r²SCAN and r²SCAN+rVV10 gives MoS4Se4W3 (space group P-6m2, #187) (remark: signs depend on the cell's orientation) an electrooptic constant r22 of -0.31 pm/V. r2SCAN predicts that orthorhombic GaLiS2 has a maximum longitudinal piezoelectric stress coefficient of 0.24 C m⁻², a maximum d_33 over all directions of 3.9 pC/N, a maximum piezoelectric strain constant in shear of 7.3 pC/N, an absolute hydrostatic piezoelectric constant d_h of 0.6 pC/N, a maximum longitudinal piezoelectric voltage coefficient of 57.0 mV m/N and a maximum k_t² of 0.9 %. r2SCAN predicts that La4O9Sr3 (space group Cc, #9) has a high-frequency dielectric constant ε_∞ of 4.20, an ionic dielectric constant of 22.8, a refractive index n of 2.05, a linear birefringence of 0.013, a below-gap reflectance of 0.118 and an α_e of 32.1 Å³ per formula unit. r²SCAN+rVV10 gives Ca2AsI (space group R-3m) a NN Ca–As separation of 2.90 angstrom and a NN Ca–I separation of 3.38 angstrom. r²SCAN+U predicts that CrMoO3 (space group R-3, #148) (at 300 K) has an upper cut-off frequency enclosing 50% of the integrated spectral thermal conductivity κ(ω) of 79 cm-1 and an upper cut-off frequency enclosing 90% of the integrated spectral thermal conductivity κ(ω) of 165 cm-1. r²SCAN+rVV10 predicts that SnSr4Te5 (space group I4/mmm, #139) (remark: has imaginary modes; without LO-TO splitting) has a highest phonon wavenumber at q = 0 (without LO–TO splitting) of 144 cm-1. r²SCAN+rVV10 gives Ag2MgSe4Si (space group I-42m, #121) a NN Si–Se separation of 2.29 angstrom, a NN Mg–Se separation of 2.60 angstrom and a NN Ag–Se separation of 2.63 angstrom. r2SCAN predicts that HK2S4SbZn (space group P-1, #2) has an E_form of -0.9 eV atom⁻¹. r²SCAN and r²SCAN+rVV10 predicts that HfW2O8 (space group P-3m1) has a high-frequency dielectric constant ε_∞ of 3.55, an ionic dielectric constant of 5.52, a refractive index n of 1.89, a linear birefringence of 0.108, a below-gap reflectance of 0.094 and an α_e of 18.6 Å³ per formula unit. r²SCAN+U predicts that Ca3Mo2O7 (space group Cc, #9) (at 300 K) has a median mean free path of heat carriers of 42 nm, a median v_g (heat carriers) of 3.5 km s⁻¹ and a median lifetime of heat-carrying phonons of 11 ps. r2SCAN gives perovskite LaN3W a maximum Pockels coefficient r_max of 23.4 pm/V, a largest product of the cubed refractive index and the Pockels coefficient of 874 pm/V and a maximum electro-optic figure of merit n³r/ε (ε along the field) of 16.8 pm/V. r2SCAN predicts that Pd3Si (space group Pnma) (at 300 K) (remark: metallic, and in good metals electrons carry most of the heat; the lattice part leaves out scattering by electrons, so may be too high) has an electronic thermal conductivity κ_e at 300 K estimated using the Wiedemann-Franz law of 30 W m-1 K-1, a lattice thermal conductivity (κ_l) along [100] of 2.3 W m-1 K-1, a LTC along the b-axis of 3.2 W m-1 K-1 and a lattice thermal conductivity along the c axis of 2.3 W m-1 K-1.